Calculated properties

formula & system & theory & remark & result \\
\hline
amorphous In-Ga-Zn oxide (In:Ga:Zn = 3:2:1) & O atom (neighbours In at 2.18 Å (which has 5 O), In at 2.26 Å (6 O), In at 2.28 Å (6 O), In at 2.32 Å (5 O); 2.53 Å from the defect) at an O vacancy (charge +2; the missing O was bonded to 4 In; nearest metals In at 2.3 Å, In at 2.4 Å, In at 2.6 Å, In at 2.7 Å and Ga at 3.3 Å) & LAK on r2SCAN geometries & such values missed their lab check; a learned potential made the glass; the structure isn't a minimum in HSE06 & oxygen-17 quadrupolar coupling C_Q 4.39 MHz; asymmetry parameter η of the electric field gradient tensor 0.23 \\
amorphous Ga-Zn oxide (Ga:Zn = 5:1) & O atom (bonded to 3 Ga; 3.14 Å from the defect) at an O vacancy (charge +2; the missing O was bonded to 2 Ga and 1 Zn; nearest metals Ga at 2.1 Å, Ga at 2.5 Å, Zn at 2.6 Å, Ga at 2.9 Å and Ga at 3.3 Å) & r²SCAN & such values missed their lab check; a learned potential made the glass; includes a lasting rearrangement of the glass; the sign means little, as η is near 1 & oxygen-17 quadrupolar coupling C_Q 4.31 MHz; asymmetry parameter η of the electric field gradient tensor 0.94 \\
amorphous In-Ga-Zn oxide (In:Ga:Zn = 2:3:1) & O atom (bonded to 1 In and 2 Ga; 3.46 Å from the defect) at interstitial H (charge -1; as a hydroxyl; nearest metals Ga at 2.5 Å, In at 2.6 Å, In at 2.7 Å, In at 3.0 Å and In at 3.2 Å) & LAK on r2SCAN geometries & such values missed their lab check; a learned potential made the glass; it may ionize in a larger cell; metals trap two of the electrons, and in HSE06 such forms are almost never as stable as charge +1 & oxygen-17 quadrupolar coupling C_Q 4.15 MHz \\
amorphous mixed oxide of indium, gallium and zinc in the atomic proportions 1:1:2 & O atom (bonded to 1 In, 1 Ga and 2 Zn; 2.81 Å from the defect) at an O vacancy (charge 0; the missing O was bonded to 2 In, 1 Ga and 1 Zn; nearest metals Ga at 1.6 Å, In at 1.9 Å, Zn at 2.3 Å, In at 2.7 Å and Ga at 3.0 Å) & r²SCAN & such values missed their lab check; a learned potential made the glass; includes a lasting rearrangement of the glass & oxygen-17 quadrupolar coupling C_Q 2.14 MHz; asymmetry parameter η of the electric field gradient tensor 0.72 \\
amorphous indium gallium oxide with an atomic In:Ga ratio of 1:5 & O atom (bonded to 3 Ga at 1.83 to 2.02 Å), quenched sample no. 4, free of defects & r2SCAN with semicore states & such values missed their lab check; a learned potential made the glass & oxygen-17 quadrupolar coupling C_Q 5.75 MHz \\
amorphous indium zinc oxide with an atomic In:Zn ratio of 2:1 & O atom (bonded to 2 In and 2 Zn at 1.95 to 2.29 Å), quenched sample no. 4, free of defects & LAK on r2SCAN geometries & such values missed their lab check; a learned potential made the glass & oxygen-17 quadrupolar coupling C_Q 1.58 MHz \\
amorphous indium gallium oxide with an atomic In:Ga ratio of 2:1 & O atom (bonded to 3 In and 1 Ga; 2.74 Å from the defect) at an O vacancy holding one H (charge +1; as H on metal; the missing O was bonded to 4 In; nearest metals In at 2.0 Å, In at 2.2 Å, In at 2.3 Å, In at 2.6 Å and In at 3.6 Å) & LAK on r2SCAN geometries & such values missed their lab check; a learned potential made the glass & oxygen-17 quadrupolar coupling C_Q 2.60 MHz \\
amorphous mixed oxide of indium, gallium and zinc in the atomic proportions 1:4:1 & O atom (bonded to 3 Ga; to 3 Ga and 1 Zn without the defect; 3.55 Å from the defect) at an O vacancy holding one H (charge +1; as H on metal; the missing O was bonded to 1 In, 1 Ga and 2 Zn; nearest metals Zn at 1.9 Å, Zn at 1.9 Å, In at 2.2 Å, Ga at 2.5 Å and Ga at 3.6 Å) & LAK on r2SCAN geometries & such values missed their lab check; a learned potential made the glass & oxygen-17 quadrupolar coupling C_Q 4.92 MHz \\
amorphous mixed oxide of indium, gallium and zinc in the atomic proportions 2:1:3 & O atom (bonded to 1 In and 3 Zn; 2.61 Å from the defect) at an O vacancy holding one H (charge -1; as H on metal; the missing O was bonded to 3 In and 1 Zn; nearest metals In at 2.0 Å, In at 2.1 Å, Zn at 2.4 Å, Zn at 3.2 Å and Zn at 3.2 Å) & LAK on r2SCAN geometries & such values missed their lab check; a learned potential made the glass; it may ionize in a larger cell; metals trap two of the electrons, and in HSE06 such forms are almost never as stable as charge +1; includes a lasting rearrangement of the glass & oxygen-17 quadrupolar coupling C_Q 2.43 MHz \\
amorphous indium zinc oxide with an atomic In:Zn ratio of 1:2 & O atom (bonded to 2 In and 2 Zn; 3.36 Å from the defect) (the lower in coupling of 2 such) at an O vacancy (charge +2; the missing O was bonded to 2 In and 2 Zn; nearest metals Zn at 2.3 Å, Zn at 2.3 Å, In at 2.7 Å, In at 3.0 Å and Zn at 3.0 Å) & HSE06 on r2SCAN geometries & such values missed their lab check; a learned potential made the glass; the sign means little, as η is near 1 & oxygen-17 quadrupolar coupling C_Q -0.96 MHz \\
a-InGaZnO$_4$ & O atom (bonded to 1 In, 1 Ga and 1 Zn; to 1 In, 1 Ga and 2 Zn without the defect; 3.57 Å from the defect) at an O vacancy holding two H (charge 0; as one H on metal and a hydroxyl; the missing O was bonded to 3 In; nearest metals In at 2.0 Å, In at 2.2 Å, In at 2.3 Å, Zn at 3.0 Å and In at 3.2 Å) & LAK on r2SCAN geometries & such values missed their lab check; a learned potential made the glass; includes a lasting rearrangement of the glass & oxygen-17 quadrupolar coupling C_Q 5.16 MHz \\
amorphous mixed oxide of indium, gallium and zinc in the atomic proportions 3:1:1 & O atom (bonded to 3 In and 1 Zn; 2.93 Å from the defect) at an O vacancy holding two H (charge 0; as two H on metals; the missing O was bonded to 2 In and 1 Ga; nearest metals In at 1.8 Å, Ga at 2.0 Å, In at 2.9 Å, Zn at 3.1 Å and In at 3.3 Å) & LAK on r2SCAN geometries & such values missed their lab check; a learned potential made the glass; includes a lasting rearrangement of the glass & oxygen-17 quadrupolar coupling C_Q -3.53 MHz \\